Computed values

| Crystal | Space group | Case | Method | Remark | Result |
|---|---|---|---|---|---|
| Mg3Cd3S5Se | Pm | Al substituting for Mg (site 3 of 3), 1 in 6 | PBEsol | - | calculated widest gap near the Fermi level 1.205 eV; calculated gap between filled and empty levels 0.000 eV |
| PtIr | - | film with its surfaces parallel to the (001) planes, with a thickness of about 8 Å | LDA | - | work function 5.72 eV |
| Mg2Sn5 | P4/mbm | (101) surface, 7.7 Å film | HSE06 | - | work function 3.93 eV |
| MnTa | - | film with its surfaces parallel to the (110) planes, thickness of about 13 Å, with substitution of the outermost Mn by Ru | HSE06 | - | calculated band gap 0.00 eV |
| Sc$_5$Sb$_4$S | No. 139 | (1 0 0) face, 4.0 Å thick layer | PET-MAD-S 1.6 (machine-learned potential) | - | surface energy 0.86 J/m² |
| PbTi$_2$Ba$_3$O$_9$ | No. 38 | Pb$_\text{i}$ (q = 0) center, 30-atom host supercell | r2SCAN | doubtful: the moment doesn't fit the electron count, so bands are partly filled on this k-mesh | net spin moment of the cell 0.889 μB; largest spin moment on one atom 0.133 μB |
| MoHfO$_4$ | No. 141 | (1 1 0) face, 5.3 Å thick layer | PBEsol | - | largest spin moment on one atom 1.346 μB |
| AgRbF$_2$ | No. 166 | (11$\bar{2}$0) face, 12.3 Å thick layer | PBEsol | - | electron affinity 2.34 eV |
| GeSb$_2$Te$_4$ | No. 160 | vanadium dopant on a germanium site, 1-in-4 replacement | r2SCAN+rVV10 | - | net spin moment of the cell 3 μB; largest spin moment on one atom 2.680 μB |
| ScTlGeCl6 | P312 | (11-20) surface, 6.7 Å film | r2SCAN | - | surface energy 0.10 J/m² |
| PdCuLaSb$_2$ | No. 129 | B$_\text{i}$ (q = 0) center, 40-atom supercell, referenced to the pure elements | vdW-DF3-opt2 | doubtful: it includes the strain energy of another functional's geometry | formation energy 2.26 eV |
| ZnRh$_2$Y$_2$ | No. 71 | (1 0 0) face, 10.2 Å thick layer | PBEsol | - | work function 3.56 eV |
| AuRhSr$_2$N | No. 123 | - | HISS+SOC | - | calculated band gap 0.00 eV |
| Cu$_4$TiHf$_2$Si$_4$ | No. 12 | - | HISS | - | density of states within about 0.4 eV of the Fermi level 0.304 states/eV per atom |
| Pd$_2$CaGeSi | No. 107 | (1 0 0) face, 4.2 Å thick layer | HSEsol+SOC | doubtful | density of states within about 0.2 eV of the Fermi level 0.487 states/eV per atom |
| Hg$_4$SSe$_3$ | No. 156 | P$_\text{S}$ center, 1-in-4 replacement | LDA | doubtful: it includes the strain energy of another functional's geometry | substitution energy 1.40 eV |